DFT results

Formula	System	Theory	Remark	Thermodynamic transition level ε(+1/0) relative to the valence band maximum of amorphous InGaZn₄O₇ [eV]
O vacancy near the amorphous Al₂O₃/amorphous InGaZn₄O₇ interface	0.7 Å into the amorphous Al2O3 from interface 1	DFT (r2SCAN)	one site in one model; one charge is only metastable; includes a wider rearrangement of the stack; the same calculation in HSE06 missed its lab check	1.56